First-principles data

BiSb3Te6 [Cm, No. 8], Te-on-Sb antisite defect (TeSb), Wyck. 2a, frac. coords. 0.5 0 0.5
functional: r2SCAN+rVV10 with HSE06 band edges
number of unpaired electrons in the +1 charge state: 0.00
number of unpaired electrons in the 0 charge state: 1
number of unpaired electrons in the -1 charge state: 0.00

BiCa2F [P21/c, No. 14], F-on-Bi antisite defect (FBi), growth conditions giving the lowest defect formation energy
functional: r2SCAN+rVV10 with HSE06 band edges
remark: further charges may be stable
energy of formation for net charge +2 with the electron chemical potential at the VBM: -0.01 eV
energy of formation for net charge +1 with the electron chemical potential at the VBM: 0.55 eV
energy of formation for net charge 0 with the electron chemical potential at the VBM: 1.77 eV

Mg4P6ON12 [I-43m], (110) surface, ending in half a plane of P over 2 N, from the bulk band edges
functional: hybrid DFT (HSE06)
ionization energy: 7.38 eV

Mg3Cr2Al18 [Fd-3m], neutral Mg vacancy, site 8a at 0.12 0.12 0.12, Mg-rich
functional: DFT (r2SCAN)
unrelaxed defect formation energy: 0.36 eV
total magnetic moment change ΔM: -0.8 Bohr magnetons

low quartz (silicon(IV) oxide), C replacing O complexed with C replacing O (CO–CO)
functional: hybrid DFT (HSE06)
transition level ε(0/−) measured from the VBM: 5.92 eV
transition level ε(0/−) measured down from the CBM: 1.86 eV

SrZnTi2O6 [C2/c], (110) surface, ending in O over Sr
functional: DFT (r2SCAN)
O surface-atom displacement along the outward normal, referenced to the slab center: 0.02 Å

NiNa3H5(1 1 0) surface [Cmcm, No. 63], H-terminated, with Na beneath
functional: DFT (r2SCAN)
H surface-atom displacement along the outward normal, referenced to the slab center: -0.15 Å

disodium tin hexahydroxide (Na2Sn(OH)6) [R-3, No. 148], (0001)-oriented surface, terminated by 3 H, with 3 O beneath, from the bulk band edges
functional: r2SCAN+rVV10
ionization energy: 5.67 eV

OsBa2LiO6(1 0 0) surface [Fm-3m, No. 225], terminated by a half layer of Ba, with O beneath
functional: DFT (r2SCAN)
work function: 2.31 eV

Ga2TeSe4 [I4/m, No. 87], S replacing Se (SSe), growth conditions giving the lowest defect formation energy
functional: r2SCAN+rVV10 with HSE06 band edges
energy of formation for net charge 0 with the electron chemical potential at the VBM: 0.11 eV

α-SrSiO3 [C2/c], interstitial Sr
functional: hybrid DFT (HSE06)
remark: further charges may be stable
transition level ε(2+/+) measured from the VBM: 5.67 eV
transition level ε(2+/+) measured down from the CBM: 0.75 eV

Hg0.75Mn0.25Se [F-43m, No. 216], chemically disordered alloy
functional: r2SCAN+rVV10
mean separation between nearest-neighbor mercury and selenium atoms: 2.66 Å
mean separation between nearest-neighbor manganese and selenium atoms: 2.53 Å

γ-BIBO [P21/c, No. 14], Pb replacing Bi (PbBi)
functional: r2SCAN with HSE06 band edges
transition level ε(+/0) measured from the VBM: 0.74 eV
transition level ε(+/0) measured down from the CBM: 4.19 eV
transition level ε(0/−) measured from the VBM: 1.13 eV
transition level ε(0/−) measured down from the CBM: 3.81 eV

SnP2O3Cl8(0 0 1) surface [P-1, No. 2], terminated by a half layer of Cl, with a half layer of Cl and P beneath, from the bulk band edges
functional: r2SCAN+rVV10
electron affinity χ: 3.48 eV

WSnCu6Se8(1 0 0) surface [F-43m, No. 216], terminated by a half layer of Cu2Sn, with 4 Se beneath, from the bulk band edges
functional: hybrid DFT (HSE06)
ionization energy: 5.55 eV

β-trisilicon tetranitride, O replacing N complexed with Ge replacing Si (ON–GeSi)
functional: PBE0
remark: the host may rearrange around O_N(-1)
complex binding energy ((Ge_Si–O_N) (q = -1) from Ge_Si (q = 0) + O_N (q = -1), isolated defects minus complex): 2.02 eV